DFT results

Formula	Symmetry	Case	Functional	Remark	Isotropic ¹³⁹La hyperfine coupling a [MHz]	Axial ¹³⁹La hyperfine coupling b (A∥ = a + 2b) [MHz]
hexagonal La2O3	P-3m1	Zr on La's site next to a vacancy of O, charge 0, spin 1/2, on the O site with 4 La at a mean 2.39 Å, about Cs symmetry, nucleus: La with 7 O at 2.37 to 2.77 Å, 5.04 Å from the atom with the most spin	HSE	hardly checked against measurements for such a metal; this charge is never the stable one; the orbital term is left out, and may be large; the isotropic part lacks core polarization	-8.35	1.88